Computed values

Crystal  System  Method  Result
dissociation of adsorbed (CH$_{3}$)$_{3}$CNH$_{2}$ into adsorbed CH$_{3}$C(CH$_{2}$)(CH$_{3}$)NH$_{2}$ and H on Ru(0001) at an EtCp precoverage of 1.9 nm⁻²  cell cross-section 1.59 nm^2  rev-vdW-DF2  d$_{TS}$(C-H), breaking bond 1.53 angstrom; magnitude of the TS imaginary frequency with the slab atoms held fixed 1009 cm-1; Bader charge on the adsorbate in the transition state (net) -0.11 e; ZPVE correction to the forward barrier height -0.17 eV
surface reaction CHCHCO* + O* ⟶ CCHCO* + OH* on the Rh(111) slab  -  rev-vdW-DF2  d$_{TS}$(C-H), breaking bond 1.45 angstrom; H-O bond length in the transition state (forming bond) 1.24 angstrom; magnitude of the TS imaginary frequency with the slab atoms held fixed 1681 cm-1; Bader charge on the adsorbate in the transition state (net) -1.23 e; ZPVE correction to the forward barrier height -0.16 eV
the reaction CH3CH2C* → CH3CHC* + H* on Mo(321)  -  rev-vdW-DF2  d$_{TS}$(C-H), breaking bond 1.55 angstrom; magnitude of the TS imaginary frequency with the slab atoms held fixed 863 cm-1; Bader charge on the adsorbate in the transition state (net) -1.16 e; ZPVE correction to the forward barrier height -0.12 eV
bond scission of adsorbed CH$_{2}$CHCCH that gives CHCHCCH* and H* on iridium (211)  -  rev-vdW-DF2  d$_{TS}$(C-H), breaking bond 1.50 angstrom; magnitude of the TS imaginary frequency with the slab atoms held fixed 824 cm-1; Bader charge on the adsorbate in the transition state (net) -0.49 e; ZPVE correction to the forward barrier height -0.13 eV